Computed values

We ran r2SCAN+rVV10 on wurtzite AlN containing 8.33 at.% gadolinium relative to total cations ((0001) film biaxially strained by +1%, one Al44Gd4N48 SQS, P reversal in 48 f.u., lowest path found, path unconstrained) (remark: not checked against measurements) and found that its ferroelectric switching barrier is 68.5 meV per formula unit.

We ran HSE06 on r2SCAN+rVV10 geometries on Pca21-phase Hf0.5Zr0.5O2 with germanium on 3.12% of its cation sites and charge-uncompensated vacancies on 3.12% of its O sites (fully relaxed, one Zr16Hf15GeO62 SQS, uniform shift-across (SA) switching path through Pbcm, O passing through the cation planes) (remark: not checked against measurements) and found that its ferroelectric switching barrier is 167.7 meV per formula unit.

We ran r2SCAN+rVV10 on polar orthorhombic (Pca21) HfO2 with Sr on 3.12% of the cation sites and compensating vacancies on 1.56% of the O sites ((001) film at -3% biaxial strain, one quasi-random Hf31SrO63 cell, uniform polarization reversal with oxygen crossing the cation planes, through Pbcm) (remark: not checked against measurements) and found that its ferroelectric switching barrier is 123.9 meV per formula unit, its energy of the switched state relative to the initial state, with the dopant sites unchanged is -0.1 meV per formula unit and its half of the polarisation reversal 2P_s along the c-axis is 63.9 μC cm⁻².

When wurtzite AlN containing 16.7 at.% boron relative to total cations (stress-free, single Al40B8N48 special quasirandom structure, collective polarization reversal through the hexagonal-BN-like intermediate) is calculated with PBEsol (remark: not checked against measurements), the ferroelectric switching barrier is 283.1 meV per formula unit and the energy of the switched state relative to the initial state, with the dopant sites unchanged is 1.2 meV per formula unit.

We ran r2SCAN+rVV10 on ferroelectric orthorhombic (Pca2_1) Hf0.75Zr0.25O2 with 3.12% uncompensated oxygen vacancies (per O site) (fully relaxed, one Hf24Zr8O62 SQS, uniform shift-across (SA) switching path through Pbcm, O passing through the cation planes) (remark: not checked against measurements) and found that its ferroelectric switching barrier is 139.2 meV per formula unit, its energy of the switched state relative to the initial state, with the dopant sites unchanged is 1.9 meV per formula unit and its half of the polarisation reversal 2P_s along the c-axis is 66.5 μC cm⁻².

We ran r2SCAN+rVV10 on wurtzite GaN containing 50 at.% scandium relative to total cations (stress-free, single Ga24Sc24N48 special quasirandom structure, collective polarization reversal through the hexagonal-BN-like intermediate) (remark: not checked against measurements) and found that its ferroelectric switching barrier is 78.8 meV per formula unit and its energy of the switched state relative to the initial state, with the dopant sites unchanged is 1.8 meV per formula unit.

When wurtzite AlN doped with Zr (12.5% of cation sites), charge-compensated by cation vacancies (4.17% of cation sites) (stress-free, single Al40Zr6N48 special quasirandom structure, collective polarization reversal through the hexagonal-BN-like intermediate) is calculated with PBEsol (remark: not checked against measurements), the ferroelectric switching barrier is 115.4 meV per formula unit, the energy of the switched state relative to the initial state, with the dopant sites unchanged is 5.3 meV per formula unit and the half of the polarisation reversal 2P_s along the c-axis is 115.6 μC cm⁻².

We ran r2SCAN on non-centrosymmetric orthorhombic ZrO2 (Pca2_1) with a cation-site La fraction of 12.5%, a compensating O-site vacancy fraction of 3.12% and the dopants filling neighbouring cation sheets one at a time perpendicular to the a direction (mechanically free Zr28La4O62 cell, single-domain switching by way of Pbcm, oxygen traversing the cation layers) (remark: not checked against measurements; a more distorted form of the stress-free polar phase is lower; includes an atom's hop to another site) and found that its ferroelectric switching barrier is 177.3 meV per formula unit, its energy of the switched state relative to the initial state, with the dopant sites unchanged is 35.3 meV per formula unit and its half of the polarisation reversal 2P_s along the c-axis is 70.1 μC cm⁻².